First-principles data

| Crystal | Case | Functional | Remark | Initial-state O 1s core-level shift (CLS) from the mean O binding energy in the defect-free film [eV] | Initial-state chemical shift of the O 1s XPS binding energy from the same atom's defect-free value [eV] |
|---|---|---|---|---|---|
| In-Zn-O in the amorphous phase (In:Zn at. ratio 1:5) | O atom (bonded to 1 In and 3 Zn; 3.89 Å from the defect) at interstitial H (charge +1; as a hydroxyl; nearest metals Zn at 2.4 Å, Zn at 2.4 Å, Zn at 2.5 Å, Zn at 2.8 Å and Zn at 2.8 Å) | r2SCAN | not checked against measurements; a learned potential made the glass; without the cell's charged background, about 0.2 eV higher per unit of positive charge; with the core hole its sign may differ | -0.12 | 0.53 |
| amorphous In-Ga-Zn-O (In:Ga:Zn = 2:1:3) | O atom (bonded to 1 In, 1 Ga and 1 Zn; 2.90 Å from the defect) at an O vacancy (charge 0; the missing O was bonded to 3 In and 1 Zn; nearest metals Zn at 1.9 Å, In at 1.9 Å, In at 2.1 Å, In at 2.3 Å and Ga at 3.3 Å) | r2SCAN | not checked against measurements; a learned potential made the glass; with the core hole its sign may differ | 0.16 | 0.10 |
| In-Zn-O in the amorphous phase (In:Zn at. ratio 1:1) | O atom (bonded to 1 In and 3 Zn; 2.46 Å from the defect) at an O vacancy holding two H (charge 0; as two H on metals; the missing O was bonded to 3 In and 1 Zn; nearest metals Zn at 1.9 Å, In at 2.1 Å, In at 2.2 Å, In at 2.8 Å and In at 3.0 Å) | r2SCAN | not checked against measurements; a learned potential made the glass; with the core hole its sign may differ | 0.64 | -0.11 |
| amorphous In-Ga-Zn oxide (In:Ga:Zn = 2:1:1) | O atom (bonded to 2 In and 2 Zn; 3.75 Å from the defect) at an O vacancy with one H 2.6 Å away (charge -1; as H on metal; the missing O was bonded to 3 In; the metals nearest to the vacant site are In at 1.7 Å, In at 1.8 Å, In at 2.3 Å, In at 3.1 Å and Ga at 3.4 Å) | r2SCAN | not checked against measurements; a learned potential made the glass; it may ionize in a larger cell; metals trap two of the electrons, and in HSE06 such forms are almost never as stable as charge +1; without the cell's charged background, about 0.2 eV higher per unit of positive charge; with the core hole its sign may differ | 0.28 | -0.27 |
| amorphous In-Ga-Zn-O (In:Ga:Zn = 2:3:1) | O atom (bonded to 1 In and 2 Ga; 2.64 Å from the defect) at an O vacancy (charge 0; the missing O was bonded to 2 Ga and 1 Zn; nearest metals Ga at 0.9 Å, Ga at 2.0 Å, Zn at 2.2 Å, Zn at 2.9 Å and Ga at 3.2 Å) | r2SCAN | not checked against measurements; a learned potential made the glass; includes a lasting rearrangement of the glass; with the core hole its sign may differ | 0.04 | -0.02 |
| amorphous In-Ga-Zn oxide (In:Ga:Zn = 1:4:1) | O atom (bonded to 2 In and 1 Ga; 3.90 Å from the defect) at interstitial H (charge -1; as a hydroxyl; nearest metals Ga at 2.4 Å, Ga at 2.5 Å, In at 2.5 Å, Ga at 3.3 Å and Ga at 3.5 Å) | r2SCAN | not checked against measurements; a learned potential made the glass; the structure isn't a minimum in HSE06; metals trap two of the electrons, and in HSE06 such forms are almost never as stable as charge +1; includes a lasting rearrangement of the glass; without the cell's charged background, about 0.2 eV higher per unit of positive charge; with the core hole its sign may differ | -0.48 | -0.35 |
| In-Ga-O in the amorphous phase (In:Ga at. ratio 1:5) | O atom (neighbours Ga at 1.80 Å (which has 4 O), Ga at 1.80 Å (4 O); 2.68 Å from the defect) at an O vacancy with one H 3.2 Å away (charge -1; as H on metal; the missing O was bonded to 3 Ga; the metals nearest to the vacant site are Ga at 1.6 Å, In at 1.8 Å, Ga at 2.1 Å, Ga at 3.1 Å and Ga at 3.4 Å) | r2SCAN | not checked against measurements; a learned potential made the glass; metals trap two of the electrons, and in HSE06 such forms are almost never as stable as charge +1; without the cell's charged background, about 0.2 eV higher per unit of positive charge; with the core hole its sign may differ | -0.86 | -1.37 |
| amorphous In-Ga-Zn oxide (In:Ga:Zn = 3:2:1) | O atom (bonded to 4 In; 3.83 Å from the defect) at interstitial H (charge -1; as a hydroxyl; nearest metals Ga at 2.3 Å, In at 2.3 Å, In at 2.6 Å, In at 2.9 Å and Ga at 2.9 Å) | r2SCAN | not checked against measurements; a learned potential made the glass; it may ionize in a larger cell; metals trap two of the electrons, and in HSE06 such forms are almost never as stable as charge +1; without the cell's charged background, about 0.2 eV higher per unit of positive charge; with the core hole its sign may differ | -0.29 | -0.23 |
| amorphous In-Ga-Zn oxide (In:Ga:Zn = 1:1:4) | O atom (bonded to 1 In, 1 Ga and 2 Zn; 3.66 Å from the defect) at interstitial H (charge -1; as a hydroxyl; nearest metals Zn at 2.5 Å, Zn at 2.5 Å, Zn at 2.5 Å, Zn at 2.8 Å and Ga at 3.2 Å) | r2SCAN | not checked against measurements; a learned potential made the glass; it may ionize in a larger cell; metals trap two of the electrons, and in HSE06 such forms are almost never as stable as charge +1; without the cell's charged background, about 0.2 eV higher per unit of positive charge; with the core hole its sign may differ | 0.24 | -0.50 |
| In-Zn-O in the amorphous phase (In:Zn at. ratio 5:1) | O atom (bonded to 3 In; 2.28 Å from the defect) at an O vacancy (charge +2; the missing O was bonded to 3 In; nearest metals In at 1.9 Å, In at 2.1 Å, In at 3.0 Å, In at 3.6 Å and In at 3.7 Å) | r2SCAN | not checked against measurements; a learned potential made the glass; includes a lasting rearrangement of the glass; without the cell's charged background, about 0.2 eV higher per unit of positive charge; with the core hole its sign may differ | -0.09 | 0.31 |
| amorphous In-Ga-Zn-O (In:Ga:Zn = 5:1:6) | O atom (of a hydroxyl; neighbours In at 2.14 Å (which has 5 O), In at 2.18 Å (6 O), In at 2.59 Å (6 O); H at 1.003 Å; 1.0 Å from the defect) at interstitial H (charge -1; as a hydroxyl; nearest metals In at 2.6 Å, In at 2.6 Å, In at 2.6 Å, Ga at 2.7 Å and Zn at 2.9 Å) | r2SCAN | not checked against measurements; a learned potential made the glass; it may ionize in a larger cell; metals trap two of the electrons, and in HSE06 such forms are almost never as stable as charge +1; includes a lasting rearrangement of the glass; without the cell's charged background, about 0.2 eV higher per unit of positive charge; with the core hole its sign may differ | 0.67 | 1.26 |
| In2O3 in the amorphous state | O atom (bonded to 3 In; 2.64 Å from the defect) at interstitial H (charge -1; as H on metal; nearest metals In at 1.7 Å, In at 2.2 Å, In at 2.6 Å, In at 2.8 Å and In at 2.9 Å) | r2SCAN | not checked against measurements; a learned potential made the glass; usually not the lowest form at this charge; without the cell's charged background, about 0.2 eV higher per unit of positive charge; with the core hole its sign may differ | -0.06 | -0.28 |
| InGaZnO4 in the amorphous state | O atom (bonded to 2 In, 1 Ga and 1 Zn; to 3 In and 1 Zn without the defect; 3.80 Å from the defect) at an O vacancy with one H 3.5 Å away (charge -1; as H on metal; the missing O was bonded to 3 In and 1 Zn; the metals nearest to the vacant site are Zn at 1.5 Å, Zn at 1.7 Å, Zn at 1.8 Å, Zn at 2.4 Å and Zn at 3.2 Å) | r2SCAN | not checked against measurements; a learned potential made the glass; metals trap two of the electrons, and in HSE06 such forms are almost never as stable as charge +1; includes a lasting rearrangement of the glass; without the cell's charged background, about 0.2 eV higher per unit of positive charge; with the core hole its sign may differ | -0.38 | -0.25 |
| amorphous In-Ga-Zn-O (In:Ga:Zn = 2:1:2) | O atom (bonded to 1 In, 1 Ga and 1 Zn; to 1 In, 1 Ga and 2 Zn without the defect; 2.80 Å from the defect) at interstitial H (charge +1; as a hydroxyl; nearest metals Ga at 2.4 Å, Zn at 2.4 Å, Ga at 2.9 Å, Zn at 3.0 Å and In at 3.3 Å) | r2SCAN | not checked against measurements; a learned potential made the glass; without the cell's charged background, about 0.2 eV higher per unit of positive charge; with the core hole its sign may differ | -0.13 | 0.08 |
| In-Ga-O in the amorphous phase (In:Ga at. ratio 1:1) | O atom (bonded to 1 In and 2 Ga; 2.96 Å from the defect) at interstitial H (charge +1; as a hydroxyl; nearest metals In at 2.4 Å, Ga at 2.4 Å, Ga at 2.5 Å, In at 2.6 Å and In at 3.8 Å) | r2SCAN | not checked against measurements; a learned potential made the glass; without the cell's charged background, about 0.2 eV higher per unit of positive charge; with the core hole its sign may differ | 0.73 | 0.24 |
| amorphous In-Ga-Zn-O (In:Ga:Zn = 4:1:1) | O atom (neighbours Ga at 1.92 Å (which has 5 O), Ga at 1.95 Å (3 O), In at 2.19 Å (6 O), In at 2.28 Å (6 O); 3.08 Å from the defect) at an O vacancy with one H 3.2 Å away (charge -1; as H on metal; the missing O was bonded to 2 In, 1 Ga and 1 Zn; the metals nearest to the vacant site are Ga at 1.5 Å, In at 1.9 Å, In at 2.1 Å, Ga at 3.7 Å and In at 3.8 Å) | r2SCAN | not checked against measurements; a learned potential made the glass; it may ionize in a larger cell; metals trap two of the electrons, and in HSE06 such forms are almost never as stable as charge +1; includes a lasting rearrangement of the glass; without the cell's charged background, about 0.2 eV higher per unit of positive charge; with the core hole its sign may differ | 0.71 | 0.98 |
| In-Ga-O in the amorphous phase (In:Ga at. ratio 1:2) | O atom (neighbours Ga at 2.02 Å (which has 5 O), Ga at 2.04 Å (5 O), In at 2.17 Å (5 O), In at 2.24 Å (5 O); 2.66 Å from the defect) at an O vacancy holding one H (charge -1; as H on metal; the missing O was bonded to 3 In and 1 Ga; nearest metals Ga at 1.8 Å, In at 2.2 Å, In at 2.4 Å, In at 2.7 Å and Ga at 2.8 Å) | r2SCAN | not checked against measurements; a learned potential made the glass; metals trap two of the electrons, and in HSE06 such forms are almost never as stable as charge +1; includes a lasting rearrangement of the glass; without the cell's charged background, about 0.2 eV higher per unit of positive charge; with the core hole its sign may differ | 0.66 | 0.57 |
| Ga2O3 in the amorphous state | O atom (bonded to 3 Ga; 2.70 Å from the defect) at an O vacancy with one H 2.5 Å away (charge -1; as H on metal; the missing O was bonded to 3 Ga; the metals nearest to the vacant site are Ga at 1.1 Å, Ga at 1.6 Å, Ga at 2.5 Å, Ga at 3.1 Å and Ga at 3.4 Å) | r2SCAN | not checked against measurements; a learned potential made the glass; metals trap two of the electrons; without the cell's charged background, about 0.2 eV higher per unit of positive charge; with the core hole its sign may differ | 0.16 | 0.04 |
| amorphous In-Zn oxide (In:Zn = 1:2) | O atom (bonded to 2 In and 2 Zn; 3.93 Å from the defect) at an O vacancy holding one H (charge +1; as H on metal; the missing O was bonded to 1 In and 3 Zn; nearest metals Zn at 1.9 Å, Zn at 2.0 Å, In at 2.3 Å, Zn at 2.6 Å and Zn at 3.4 Å) | r2SCAN | not checked against measurements; a learned potential made the glass; without the cell's charged background, about 0.2 eV higher per unit of positive charge; with the core hole its sign may differ | -0.08 | -0.15 |
| In-Zn-O in the amorphous phase (In:Zn at. ratio 2:1) | O atom (bonded to 2 In and 1 Zn; to 2 In and 2 Zn without the defect; 3.45 Å from the defect) at interstitial H (charge -1; as a hydroxyl; nearest metals Zn at 2.3 Å, In at 2.5 Å, In at 2.7 Å, In at 2.8 Å and In at 2.9 Å) | r2SCAN | not checked against measurements; a learned potential made the glass; it may ionize in a larger cell; metals trap two of the electrons, and in HSE06 such forms are almost never as stable as charge +1; without the cell's charged background, about 0.2 eV higher per unit of positive charge; with the core hole its sign may differ | -0.49 | -0.60 |
| Ga-Zn-O in the amorphous phase (Ga:Zn at. ratio 1:1) | O atom (bonded to 2 Ga and 1 Zn; 3.37 Å from the defect) at an O vacancy holding two H (charge 0; as two H on metals; the missing O was bonded to 2 Ga and 1 Zn; nearest metals Ga at 1.8 Å, Zn at 2.0 Å, Zn at 3.0 Å, Zn at 3.1 Å and Ga at 3.2 Å) | r2SCAN | not checked against measurements; a learned potential made the glass; includes a lasting rearrangement of the glass; with the core hole its sign may differ | -0.09 | 0.17 |
| amorphous In-Ga-Zn-O (In:Ga:Zn = 1:1:2) | O atom (bonded to 2 Ga and 1 Zn; to 2 Ga without the defect; 3.68 Å from the defect) at interstitial H (charge +1; as a hydroxyl; nearest metals Ga at 2.5 Å, In at 2.7 Å, Zn at 2.7 Å, Zn at 2.7 Å and Zn at 2.9 Å) | r2SCAN | not checked against measurements; a learned potential made the glass; without the cell's charged background, about 0.2 eV higher per unit of positive charge; with the core hole its sign may differ | -0.29 | 0.15 |
| amorphous In-Ga-Zn-O (In:Ga:Zn = 1:3:2) | O atom (neighbours Ga at 1.85 Å (which has 4 O), Ga at 1.88 Å (4 O), Zn at 1.96 Å (4 O); 3.54 Å from the defect) at an O vacancy (charge 0; the missing O was bonded to 1 Ga and 3 Zn; nearest metals Zn at 1.2 Å, Ga at 1.4 Å, Zn at 3.0 Å, Zn at 3.2 Å and Ga at 3.2 Å) | r2SCAN | not checked against measurements; a learned potential made the glass; includes a lasting rearrangement of the glass; with the core hole its sign may differ | -0.12 | -1.10 |
| In-Ga-O in the amorphous phase (In:Ga at. ratio 2:1) | O atom (bonded to 2 In and 2 Ga; 3.89 Å from the defect) at an O vacancy (charge +2; the missing O was bonded to 3 In and 1 Ga; nearest metals In at 2.3 Å, Ga at 2.4 Å, In at 2.5 Å, In at 3.2 Å and Ga at 3.5 Å) | r2SCAN | not checked against measurements; a learned potential made the glass; without the cell's charged background, about 0.2 eV higher per unit of positive charge; with the core hole its sign may differ | 0.72 | 0.47 |